[transition-state theory on r2SCAN+rVV10 (no better than guessing on published processes)] bare TiN(100) surface relative to an amorphous Si3N4 surface with NH2 and NH densities of 4.3 and 4.3 nm⁻², initial uptake of bis(ethylcyclopentadienyl)ruthenium after the inhibitor acetylacetone (enol) (100 Pa; a full layer wherever it stays), P_prec = 10 Pa (remark: this method missed its lab check on sticking probabilities; first steps on ideal surfaces, not a film's selectivity; one patch of a glass that a learned potential made; the slab has a lower form; this approach missed its lab check on selectivity; uptake on Si3N4 is rough; uptake on TiN(100) is rough): log10 of the uptake rate on TiN(100) over that on Si3N4 (150 °C) = -67.1, log10 of the uptake rate on TiN(100) over that on Si3N4 (250 °C) = -54.2, log10 of the uptake rate on TiN(100) over that on Si3N4 (350 °C) = -45.4